Simulation summary

Calculations on the band of the torsion of OH bonded to Si (one mode per cell) at the reacting site after the step O-H* + SiH3(NiPr2) → O-SiH3* + HNiPr2 on amorphous SiO$_2$ surface with 4.1 OH groups per nm² (A$_{cell}$ = 1.5 nm²) with r2SCAN+rVV10 (remark: not checked against measurements; one small patch, and a learned potential made the glass; the product may have lower forms; less sure, as it couples to atoms that were held) yield an IR intensity per cell from the dynamic dipole normal to the surface of 21 km/mol.
With rev-vdW-DF2, we obtain for the band of the C-H stretch of CH3 bonded to two Si (the 3rd highest in wavenumber of 3 such; one mode per cell) at the reacting site after the step SiMe3(NMe2) → SiMe3* + NMe2* on pristine (0001) face of beta-Si$_3$N$_4$ (A$_{cell}$ = 1.5 nm²) (remark: not checked against measurements; the product may have lower forms) an IR intensity per cell from the dynamic dipole normal to the surface of 26 km/mol.
With rev-vdW-DF2, we obtain for the band of the scissor of CH2 bonded to C and N (mixed with the antisymmetric deformation of CH3 bonded to C; 3 modes per cell) at the reacting site after the step Si-H* + Hf(NEt2)4 → Si-Hf(NEt2)3* + HNEt2 on (2×1)-reconstructed Si(100) surface with each dimer atom capped by a single H (A$_{cell}$ = 1.2 nm²) (remark: not checked against measurements; the product may have lower forms) an IR intensity per cell from the dynamic dipole normal to the surface of 1.1 km/mol.